{"compound": "H-covered Si(110) with one adatom bound to each topmost Si", "system": "etch step (*Si)(*SiH)2SiBr + HF(g) → (*Si)(*SiH)SiBrF + *SiH2 (HF breaking the Si-Si chain bond), supercell cross-section 1.25 nm²", "method": "r2SCAN+rVV10", "Si-F distance at the transition state (a bond that the reaction forms) [Å]": 1.94, "Si-H distance at the transition state (a bond that the reaction forms) [Å]": 1.67, "fluorine–hydrogen separation in the transition state for the bond that breaks [angstrom]": 1.32, "TS bond distance of the Si–Si bond cleaved in the reaction [angstrom]": 2.65, "lower bound on the imaginary frequency of the transition state [cm^-1]": 842}
{"compound": "hydroxylated monoclinic HfO2(-111), with 2.3 terminal OH and 2.3 bridging OH per nm²", "system": "Mo atom (in F5Mo; bonded to 5 F, and to 2 O of the surface) of the adsorbed product of the step O-H* + MoF6 → O-MoF5* + HF, coverage 0.76 per nm²", "method": "r2SCAN ΔSCF on r2SCAN+rVV10 geometries", "remark": "its lab check passed, but had no case like this; its calibration, in a metal, may not carry over; the product may have lower forms; less sure, as electrons probably drifted into a level that the hole pulls down; functionals disagree widely; less sure for a transition metal in a compound", "Mo 3d5/2 core ionization energy (relative to the vacuum level of the surface with no adsorbate, calibrated using one experimental peak) [eV]": 239.06}
{"compound": "amorphous SiO2 with 4.1 OH per nm²", "system": "MoO2Br2 adsorbed on a full inhibitor layer of bis(dimethylamino)dimethylsilane (bound by SiMe2(NMe2)2 + H* → SiC4H12N* + C2H7N; 2.1 per nm²), 1.45 nm² cell, gas at 10 Pa", "method": "transition-state theory on optB88-vdW//r2SCAN+rVV10", "remark": "not checked against measurements; one patch of a glass that a learned potential made; the slab has a lower form; with estimated vibrations", "log10 θeq of the intact molecule at 400 °C, neglecting reactions": -7.9}
{"compound": "LaF3(0001)", "system": "reaction La* + 3 F* + 2 iPrOH(g) → La vacancy + LaF(OiPr)2(g) + 2 HF(g) at a top La atom (originally bonded to 9 F), 1.33 nm² cell", "method": "ωB97M-V//r2SCAN+rVV10", "remark": "r2SCAN+rVV10 missed its lab check on which materials etch", "ΔE_rxn per atom removed (overall reaction) [eV]": 7.77}
{"compound": "Co2YSi2", "space_group": "I4/mmm, tetragonal", "system": "geometry optimized at the r²SCAN level", "method": "HSE06", "a-axis ρ₀λ figure of merit in the constant-mean-free-path approximation [×10⁻¹⁶ Ω m²]": 22.6, "(ρ₀λ)_c, constant mean free path [×10⁻¹⁶ Ω m²]": 10.1, "ρ×λ figure of merit (constant mean free path, from the isotropic average of the conductivity tensor) [×10⁻¹⁶ Ω m²]": 16.0}
{"compound": "amorphous In-Ga-Zn oxide (In:Ga:Zn = 3:1:2)", "system": "In atom (bonded to 5 O; 3.99 Å from the defect) at an O vacancy holding one H (charge +1; as H on metal; the missing O was bonded to 1 In, 1 Ga and 2 Zn; nearest metals Zn at 2.0 Å, Zn at 2.0 Å, In at 2.5 Å, Ga at 2.9 Å and Ga at 3.2 Å)", "method": "r²SCAN", "remark": "not checked against measurements; a learned potential made the glass; without the cell's charged background, about 0.2 eV higher per unit of positive charge; with the core hole its sign may differ", "In 1s binding energy shift without final-state effects, relative to the In average in the defect-free film [eV]": 0.35, "initial-state chemical shift of the In 1s XPS binding energy from the same atom's defect-free value [eV]": -0.09}
{"compound": "underdense amorphous InGaZnO4 of density 5.53 g/cm³", "system": "In atom (with a share of the trapped electrons; neighbours O at 2.07, 2.10, 2.13 and 2.15 Å; nearest metal In at 3.05 Å; 4.56 Å from the defect) at interstitial H (charge -1; as a hydroxyl; nearest metals Ga at 2.4 Å, Ga at 2.5 Å, Zn at 2.5 Å, Zn at 2.7 Å and In at 2.9 Å)", "method": "HSE06 on r2SCAN geometries", "remark": "such values missed their lab check, which had only other elements; a learned potential made the glass; metals trap two of the electrons, and in HSE06 such forms are almost never as stable as charge +1; includes a lasting rearrangement of the glass; the sign means little, as η is near 1", "¹¹⁵In NMR quadrupolar coupling parameter C_Q [MHz]": -117, "EFG asymmetry parameter η": 0.90}
{"compound": "F on O's site in amorphous In-Ga oxide (In:Ga = 1:5)", "system": "charge -1, as a fluoride ion, with two electrons trapped near it, with F bonded to Ga at 1.84 Å, In at 2.27 Å", "method": "r²SCAN", "remark": "a learned potential made the glass", "largest harmonic vibrational wavenumber with only the defect atoms free to move [cm^-1]": 470, "Bader charge of that F [e]": -0.78}
{"compound": "amorphous In-Ga-Zn oxide (In:Ga:Zn = 5:1:3)", "system": "13 O atoms (those within 4 Å of the defect) at an O vacancy (charge 0; the missing O was bonded to 2 In and 2 Zn; nearest metals Zn at 1.7 Å, Zn at 1.8 Å, In at 2.4 Å, In at 2.7 Å and Zn at 2.7 Å)", "method": "r²SCAN", "remark": "not checked against measurements; a learned potential made the glass", "average defect-induced change in the initial-state O 1s binding energy of the same atoms [eV]": 0.01}
{"compound": "SiHCl2* dissociation to SiHCl* + Cl* at the (321) surface of molybdenum", "method": "rev-vdW-DF2", "remark": "this method missed its lab check", "barrier height from the adsorbed reactant to the transition state [eV]": 0.04}
{"compound": "amorphous Si3N4 surface with 4.3 NH2 nm⁻² and 4.3 NH nm⁻²", "system": "reaction [CH3O3S]* + MoO2Cl2 → Cl* + [CH3O3S]MoO2Cl at a full inhibitor layer of methanesulfonic acid (bound by MeSO3H + NH2* → CH3SO3* + NH3; 3.4 per nm²), less one molecule per cell,, simulation cell cross-section 1.16 nm²", "method": "HSE06-D3(BJ)//r2SCAN+rVV10", "remark": "not checked against measurements; its edge-sharing tetrahedra may be unusually reactive; one patch of a glass that a learned potential made; the slab has a lower form", "ΔETS (vs. separated reactants) [eV]": 1.14, "Ea from the adsorbed state [eV]": 2.36, "adsorbed-product state energy with respect to the isolated reactants [eV]": -0.34, "reaction energy from the separated reactants to the separated products [eV]": 0.92}
{"compound": "hydrogen-passivated Ge(100)-2×1 surface with one hydrogen atom on each dimer atom", "system": "etch step (*Ge)2(*GeH)GeF + HF(g) + H2O(g) → (*Ge)2GeF2 + *GeH2 + H2O(g) (HF breaking the Ge-Ge dimer bond, with H2O as the proton's relay), supercell cross-section 1.28 nm²", "method": "r2SCAN+rVV10", "remark": "its k-points omit Γ, so the gap may be too wide", "bottom of the slab's unoccupied states relative to vacuum at the end of the step, with any evolved gas removed [eV]": -3.79}